Calculated properties

r2SCAN meta-GGA run on Li3Pd2H3 in I4/mmm, No. 139 finished: V/N = 9.9 Å^3/atom